trigonal Si₂CGe (P3m1, No. 156) by DFT (PBE) → near-Fermi-level density of states (DOS, window half-width ≈ 0.4 eV) 0.213 states/eV per atom
tetragonal W₂AlSi₃ (P4mm, No. 99), Sn at the Si position (next to 4 Al, 1 Si and 5 W), substitution level 1/12 by LAK → near-Fermi-level density of states (DOS, window half-width ≈ 0.4 eV) 0.312 states/eV per atom